Computed values

formula  system  theory  result
the reactant complex of the gas-phase protolysis WO(NH2)2F2 + NH3 → WO(NH2)3F + HF  singlet  ωB97X-D3(BJ)  r_W–F (bond cleaved in the reaction) 1.92 Å; MBO(W–F) for the bond broken during the reaction 0.85; r_H–N (bond cleaved in the reaction) 1.02 Å; MBO(H–N) for the bond broken during the reaction 0.96; W–N distance (bond formed in the reaction) 2.31 Å; Mayer bond order of the W–N bond formed in the reaction 0.42
post-reactive complex in the gas-phase abstraction reaction of WOF₄ with SiCl₃ to give WOF₃ and SiCl₃F  S = 1/2  ωB97X-D3(BJ)  r_W–F (bond cleaved in the reaction) 2.29 Å; MBO(W–F) for the bond broken during the reaction 0.18; Si–F distance (bond formed in the reaction) 1.63 Å; Mayer bond order of the Si–F bond formed in the reaction 0.93
entrance-channel complex of the gas-phase WO(OH)₂F₂ + H₂O → WO(OH)₃F + HF protolysis  singlet state  ωB97X-D3(BJ)  r_W–F (bond cleaved in the reaction) 1.90 Å; MBO(W–F) for the bond broken during the reaction 0.94; r_H–O (bond cleaved in the reaction) 0.97 Å; MBO(H–O) for the bond broken during the reaction 0.96; W–O distance (bond formed in the reaction) 2.42 Å; Mayer bond order of the W–O bond formed in the reaction 0.26
transition state for conversion of WF₃I₃ and HI into WF₂I₄ and HF by homogeneous vapor-phase protonolysis  singlet reaction channel  ωB97X-D3(BJ)  W-F distance (breaking bond) 2.09 Å; MBO of the breaking W–F bond 0.53; H-I distance (breaking bond) 1.76 Å; MBO of the breaking H–I bond 0.65; bond-forming W···I distance 3.27 Å; Mayer bond order between the bond-forming W and I atoms 0.47
the reactant complex of the gas-phase protolysis WOF4 + CH3C(O)OH → WO(CH3C(O)O)F3 + HF  singlet  ωB97X-D3(BJ)  r_W–F (bond cleaved in the reaction) 1.91 Å; MBO(W–F) for the bond broken during the reaction 0.81; r_H–O (bond cleaved in the reaction) 0.99 Å; MBO(H–O) for the bond broken during the reaction 0.91; W–O distance (bond formed in the reaction) 2.31 Å; Mayer bond order of the W–O bond formed in the reaction 0.29